Computed values

According to r²SCAN, Sn at a Σ = 5 (001) twist boundary in bcc Mo (most stable site, one solute atom per 0.99 nm²) has a smallest Sn-Mo spacing around the Sn solute of 2.75 angstrom, a net Bader charge of the Sn solute of -0.18 e and a site volume of the Sn solute from Voronoi tessellation of 18.3 Å³.